Computed values

a-SiO$_{2}$, reaction Si-O + HCl → Si-Cl + H-O of one molecule with one Si-O bond, pre-reaction complex at one 1.62 Å bond chosen for a low-energy transition state, attacked Si bonded to 4 O, leaving O bonded to 2 Si, Si–O–Si angle 128° | r²SCAN+rVV10 (remark: a learned potential made the glass) | distance from the attacked Si to the leaving O: 1.63 Å | distance from the attacked Si to the molecule's Cl: 3.49 Å | distance from the molecule's Cl to the transferred H: 1.28 Å | distance from the leaving O to the transferred H: 2.48 Å